DFT results

Within PBEsol ΔSCF on r2SCAN+rVV10 geometries, an O atom (in GeH3O3; bonded to H and O; accepting an H bond from O, donating an H bond to O) of the adsorbed product of the step O-GeH3* + O3 → O-GeH2(OOOH)* (earlier: Ge2H6 binds at O-H and loses GeH3 as GeH4; GeH3 = germyl) on (101) face of alpha-cristobalite SiO2 carrying 4.9 hydroxyls per square nanometre as single silanols (areal coverage of 0.61 per square nanometer) (remark: its lab check passed, but had no case like this; the product may have lower forms) is found to have a BE(O 1s) relative to E_vac of the surface prior to adsorption (single-line experimental calibration) of 539.44 eV and a ΔBE(O 1s) vs. the substrate peak of 1.50 eV.
One impact of a neutral 25 eV Ar atom on bare TiN(100) (incident along the normal, on a line that passes 0.63 Å from N at the top and 1.49 Å from Ti 0.2 Å below the top, slab at 0 K) was studied in r2SCAN molecular dynamics (remark: not checked against measurements; one trajectory, not a mean), where its kinetic energy retained by the reflected argon equals 4.00 eV, its fraction of incident energy retained by the reflected Ar equals 16.0 %, its exit angle of the scattered Ar from the surface normal equals 5 degrees and its lab-frame scattering angle of reflected Ar w.r.t. its incident direction equals 175 degrees.